Calculated properties

AlAuPd$_{2}$ (space group P4/mmm, No. 123)
functional: r2SCAN
nearest neighbours (Pd–Al): 2.75 Å
nearest neighbours (Pd–Au): 2.75 Å

ordered Sr$_{0.5}$Ca$_{0.5}$Se (space group P4/mmm, No. 123)
functional: r2SCAN+rVV10
nearest neighbours (Ca–Se): 3.04 Å
nearest neighbours (Sr–Se): 3.04 Å